Computed values

Compound, Symmetry, System, Theory, Remark, ⁹¹Zr quadrupole coupling constant C_Q [MHz], Voronoi spin population of the atom [electrons]
monoclinic ZrO2, P21/c, "interstitial O, charge -1, spin 1/2, about C1 symmetry, nucleus: Zr with 8 O at 2.08 to 2.33 Å, 2.11 Å from the atom with the most spin", PBEsol on HSE06 geometries, this charge is never the stable one, 25.2, -0.013